Simulation summary

1. RuCo2Ni3Al6 (space group P2/m), (100) surface, 6.0 Å film: DFT-HSE06 (remark: doubtful) vacuum work function 4.5 eV
2. cubic Fr2NaTlCl6 (francium sodium thallium chloride) (space group Fm-3m, #225), neutral Na on the Tl site, 40-atom cell: r2SCAN-L (remark: doubtful: the cell's symmetry or starting geometry may have kept it from a lower structure) total spin magnetic moment of the cell 2 μ_B, largest atomic spin magnetic moment 0.207 μ_B
3. Y2Si2O7 (space group P21/m), W substituting for Y, 1 in 8: DFT-r2SCAN substitutional energy 8.2 eV
4. rhombohedral Sc2BiS (scandium bismuth sulfide) (space group R-3m, #166), (11-20) facet, 7.6 Å film: HISS (remark: doubtful: it includes the strain energy of another functional's geometry) surface energy 0.9 J m-2
5. orthorhombic CaIrGaSn intermetallic (space group Cmc2_1, #36), (010) facet, 10.5 Å film: SCAN+rVV10 (remark: doubtful: it includes the strain energy of another functional's geometry) surface energy 1.0 J m-2
6. TaV5Si2 (space group P-4m2): DFT-r2SCAN bulk modulus 203 GPa
7. Sn2GeSi9 (space group Pmm2), Al substituting for Si (site 4 of 9), 1 in 36: PET-OMAD-S (machine-learned potential) substitutional energy 0.4 eV
8. Cu8In3Sn (space group Cm), neutral In vacancy (next to 12 Cu, 1 In and 3 Sn), 36-atom cell, from the pure elements: DFT-HSE06 (remark: doubtful: it includes the strain energy of another functional's geometry) E_form 0.6 eV